According to PBEsol, rhombohedral ZnCd₂BeTe₄ (R3m, rhombohedral) has a bulk modulus of 46 GPa.